{"compound": "Zr8Zn4In3Ga", "space_group": "Immm", "method": "SOGGA", "remark": "doubtful: it includes the strain energy of another functional's geometry", "formation energy [eV/atom]": -0.36}